At the rev-vdW-DF2 on r2SCAN+rVV10 geometries level, one H2O molecule in Si$_{4}$O$_{5}$N$_{2}$ glass (remark: not checked against measurements; a learned potential made the glass; for the intact gas, which may also react with the glass; in some cells a lower path may be missing, or the top is approximate, as no saddle converged) shows an overall permeation barrier along the optimal minimum-energy path (MEP) through the glass, referenced to the isolated gas species (5-cell median) of 0.76 eV and a median diffusion barrier over 5 cells (highest point on the lowest-barrier path through the glass, relative to the lowest-energy site) of 1.34 eV.

At the HSE06 on r2SCAN+rVV10 geometries level, Hf$_{0.5}$Zr$_{0.5}$O$_{2}$, tetragonal, S.G. P42/nmc, cation sites 6.25% In and 6.25% Ta (stress-free, one quasi-random Hf14Zr14In2Ta2O64 cell) (remark: not checked against measurements) shows an offset of the highest occupied level from that of the polar Pca2_1 phase, aligned at the anions of -0.13 eV and a CBM position referenced to the CBM of the polar Pca21 phase, using anion alignment of -0.03 eV.

According to rev-vdW-DF2//r2SCAN+rVV10, the reaction Pd* + 2 Cl* + TMEDA(g) → Pd vacancy + PdCl2(TMEDA)(g) (TMEDA = tetramethylethylenediamine) at a top Pd atom (originally bonded to 4 Cl) on alpha-PdCl$_{2}$(110) (1.55 nm² cell) (remark: not checked against measurements) has a ΔE$_{rxn}$ per atom removed (overall reaction) of 1.43 eV.

According to r2SCAN + Landauer transport, the fcc Ir(111)/Si (6.9 atoms/nm²)/fcc Ir(111) interface (listed from the bottom up, close-packed rows parallel, the two leads aligned) (remark: this method missed its lab check on sharp joins of pure metals; an idealized interface) has an area-normalized resistance of 0.639 fΩ m², a mean electron reflectivity of 54.8 % and an area-normalised Landauer conductance, G/A of 0.8573 ×10¹⁵ S/m².

At the RPBE//r2SCAN+rVV10 level, the reaction GeH3(g) + H* → GeH4(g) (abstraction by a radical) at a surface Si atom on Si(110)-H surface (1.25 nm² cell) (remark: r2SCAN+rVV10 missed its lab check on barriers; no saddle was found) shows an overall reaction barrier, maximum energy rise from any state to a subsequent state, including product desorption of 0.09 eV.

At the ωB97M-V//ωB97X-D3(BJ) level, the gas-phase ion-pair formation e⁻ + InMe(NEtMe) → InMe⁻ + NEtMe⁺ (rearranged) + e⁻ (remark: not checked against measurements) shows a 0 K thermochemical threshold energy of 6.12 eV.

At the CCSD(T)//PBE0-D3(BJ) level, the gas-phase reaction ReCl(CO)5 → Re(CO)5 + Cl shows a bond dissociation enthalpy at 298 K of 360.4 kJ/mol.

At the transition-state theory on HSE06-D3(BJ)//r2SCAN+rVV10 level, the reaction O-H* + Ru(tmm)(CO)3 → O-Ru(CO)3(tmm·H)* (Ru(tmm)(CO)3 = tricarbonyl(trimethylenemethane)ruthenium) at a full inhibitor layer of benzoic acid (bound by PhCOOH + OH* → C7H5O2* + H2O; 0.7 per nm²) on SiOCH, modeled as methylated amorphous SiO$_{2}$ with 2.8 Si-CH$_{3}$ and 1.4 OH per nm² (1.45 nm² cell, gas at 10 Pa) (remark: not checked against measurements; one patch of a glass that a learned potential made; the product can fall back, so it assumes a further step that takes 1 s; the slab may have a lower form; with estimated vibrations) shows a lg(r$_{net}$ / s⁻¹) per site, competing pathways excluded, T = 150 °C of -20.0, a lg(r$_{net}$ / s⁻¹) per site, competing pathways excluded, T = 250 °C of -18.9 and a lg(r$_{net}$ / s⁻¹) per site, competing pathways excluded, T = 350 °C of -18.0.

At the DFT-LDA level, rutile TiO2 with 2 La for Ti and 1 O vacancy in 8 formula units (lowest arrangement found, (110) film at 0% biaxial strain, space group P1, the ideal rutile cell's axes a ≤ b) (remark: not checked against measurements; the rutile cell is partly reconstructed; for one orientation of the dopants) shows an a-axis length of 4.974 Å, a lattice parameter b of 5.042 Å, a c-axis length of 3.060 Å, a V per formula unit of 37.31 Å3 and a largest departure of a unit-cell angle from 90° of 12.3 °.

At the hybrid DFT (HSE06) level, La on Zn's site in ZnInGaO4 (R3m) shows a distance between La and its nearest neighbor O in the +1 charge state of 2.20 Å and a La dopant offset from the lattice site at q = +1 of 0.11 Å.

At the HSE06 on r2SCAN+rVV10 geometries level, wurtzite Al0.67Sc0.33N with Mg on 8.33% of the cation sites and Hf on 8.33% of the cation sites (stress-free, one quasi-random Al24Sc16Hf4Mg4N48 cell, lowest unconstrained path found for polarization reversal in 48 formula units) (remark: not checked against measurements) shows an energy barrier to polarisation reversal, ΔE$_{b}$ of 16.4 meV per formula unit.

According to DFT-LDA, rutile TiO2 with 1 Hf for Ti in 8 formula units ((110) film clamped to the lattice of IrO2, space group Cm) (remark: not checked against measurements; functionals give different space groups; for one orientation of the dopants) has a ΔE$_{strain}$ relative to the unstrained structure of 132.4 meV per formula unit, a mean in-plane stress (positive for tension) of 4.2 GPa, a basal-parameter misfit strain imposed on the film plane (+ tensile, − compressive) of -3.20 % and an in-plane film strain due to the mismatch in c (positive if tensile) of 6.23 %.

At the scalar-relativistic r2SCAN level, an isolated Ba⁰–Pt⁰ atom pair (lowest electronic state found, the interaction energy over the bare nuclei's repulsion) (remark: not checked against measurements) shows an interatomic screening function at 0.9 Å separation of 0.00780, an interatomic screening function at 1 Å separation of 0.00538 and an interatomic screening function at 1.1 Å separation of 0.00368.

At the HSE06 (partly with r2SCAN force constants) + T-matrix and Boltzmann transport level, Ir on C's site in 3C-SiC (F-43m) (charge +1, no free-carrier scattering, 1e20 defects/cm³, 300 K, relaxation-time approximation) (remark: the same calculation in r2SCAN missed its lab check on dopants that give free carriers; the defect's scattering is probably a little low; from a small supercell, whose images affect the defect strongly) shows a phonon frequency f_50 at 50% of the accumulated κ$_{ph}$ of 5.9 THz and a phonon mean free path at 50% cumulative thermal conductivity of 150 nm.

According to CCSD(T)//ωB97X-D3(BJ), CBr⁺ formation from gas-phase CFBr (e⁻ + CFBr → CBr⁺ + F + 2e⁻) has a 0 K thermochemical threshold energy of 13.57 eV.

At the r2SCAN+rVV10 level, tetragonal (P42/nmc) ZrO2 with Y on 6.25% of the cation sites and Ta on 6.25% of the cation sites (stress-free, one quasi-random Zr28Y2Ta2O64 cell) shows a mean atomic charge of Y from Bader analysis of 2.26 e, a mean atomic charge of Zr from Bader analysis of 2.70 e, a mean atomic charge of Ta from Bader analysis of 3.00 e and a mean atomic charge of O from Bader analysis of -1.34 e.